First-principles data

| Compound | Symmetry | Case | Functional | Remark | Result |
|---|---|---|---|---|---|
| polar orthorhombic ZrO₂ | - | sodium substitutional on zirconium | HSE06 | this charge state isn't settled | d_min(Na–O), q = -3 2.20 angstrom; displacement of Na from the lattice site in charge state -3 0.06 angstrom |
| ferroelectric LiNbO3 | R3c | interstitial Na | DD-RSH-CAM | the guest may have taken a host atom's site; this charge state isn't settled | d_min(Na–O), q = +1 2.17 angstrom; d_min(Na–O), q = 0 2.16 angstrom |